The V_Si-P_Si associate in α-quartz silicon(IV) oxide (P3221, no. 154) (net spin 1 μB at charge -2 and 0 μB at charge -3, in a metastable form at charge -3) was studied in DD-r²SCAN (remark: one charge is never the lowest (negative U); an unsure charge correction; one vibration describes it poorly; such values missed their lab check), where its mean number of phonons emitted (Huang–Rhys factor) on relaxing in charge state -2 from the charge -3 geometry equals 68, its effective mode energy in charge state -2, one-dimensional -2/-3 configuration coordinate equals 21 meV, its mean number of phonons emitted (Huang–Rhys factor) on relaxing in charge state -3 from the charge -2 geometry equals 73, its effective mode energy in charge state -3, one-dimensional -2/-3 configuration coordinate equals 21 meV, its PL band width W(0 K) for electron capture by the -2 state equals 0.62 eV and its emission bandwidth at 0 K for hole capture by a center of charge -3 equals 0.59 eV. Within DFT (r2SCAN), Mn on the Mo site at the (103)[010] symmetric tilt grain boundary in C11b MoSi2 (one solute atom per 0.99 nm²) (remark: not checked against measurements) is found to have a Rice-Wang change in cleavage work per impurity atom (negative when embrittling), impurity at its minimum-energy site on either cleaved surface of -1.11 eV, a ΔW_sep (solute at its lowest-energy fracture-surface site) of -0.18 J m⁻² and a surface segregation energy from a substitutional site in bulk MoSi2, solute at its most stable site on either fracture surface (negative if bound) of -1.37 eV.